DFT results

Crystal, Symmetry, Case, Functional, Remark, Result
Na4AuCoO5, Cmcm, "neutral Na vacancy (4-fold site), 44-atom cell", DSH, -, computed widest gap near the Fermi level 3.609 eV; computed gap between filled and empty levels 0.728 eV; net spin moment of the cell 17 μB; largest spin moment on one atom 3.243 μB
Bi2S4Sr3Te2, "R-3m, rhombohedral", -, r2SCAN+D4, -, computed widest gap near the Fermi level 1.355 eV; computed gap between filled and empty levels 1.355 eV
Fe5Sb4, I4/m, "neutral Sb vacancy, 27-atom cell", r2SCAN, -, density of states within about 0.4 eV of the Fermi level 0.571 states/eV per atom; spin polarisation near the Fermi level -22.20 %; net spin moment of the cell 39.17 μB; largest spin moment on one atom 2.872 μB
Mg3Pt2Zr, "Pmc2_1, orthorhombic", "V_{Mg}^{0} (next to 8 Mg, 5 Pt and 2 Zr), 24 atoms per supercell", HSE06, -, density of states within about 0.4 eV of the Fermi level 0.435 states/eV per atom
Cs4Se9Sn3Sr, "R3, rhombohedral", "V_{Cs}^{0} (8-fold site), 34 atoms per supercell, pure elements as reference", r2SCAN, -, formation energy 3.85 eV
CoFeNi3, "P3m1, trigonal", "Ru_{Co} (next to 6 Co, 3 Fe and 3 Ni), 12.5% Ru-doped", OFR2, -, density of states within about 0.4 eV of the Fermi level 1.165 states/eV per atom; spin polarisation near the Fermi level -47.96 %; net spin moment of the cell 44.94 μB; largest spin moment on one atom 2.511 μB
Nb3Ru5Ti2, "C2/m, monoclinic", -, PBEsol, without LO-TO splitting, highest zone-center phonon 271 cm-1
RuRh3Co2Al6, P4/mmm, -, PBEsol, -, density of states within about 0.4 eV of the Fermi level 0.365 states/eV per atom; spin polarisation near the Fermi level 4.22 %; largest spin moment on one atom 0.199 μB